Computed values

1. La2ZnPdO6 (P21/c), Zr_La defect: r2SCAN with HSE06 band edges (remark: further charges may be stable) unpaired electron number in the q = +1 state 0.00, unpaired electron number in the q = 0 state 1
2. Sr3P4 (Fdd2), Se_P defect, site multiplicity 16, Wyckoff letter b, coordinates 0.09, 0.17, 0.99: r2SCAN+rVV10 with HSE06 band edges unpaired electron number in the q = +1 state 0.00, unpaired electron number in the q = 0 state 1, unpaired electron number in the q = -1 state 0.00
3. AgSnO(AsO4) (C2/c), V_Ag defect: r2SCAN with HSE06 band edges (remark: further charges may be stable) unpaired electron number in the q = 0 state 1, unpaired electron number in the q = -1 state 0.00
4. Mg3HgTe4 (P-43m), Te on Hg's site: r2SCAN+rVV10 with HSE06 band edges (remark: further charges may be stable) unpaired electron number in the q = +2 state 0.00, unpaired electron number in the q = +1 state 1, unpaired electron number in the q = 0 state 0.00, unpaired electron number in the q = -2 state 0.00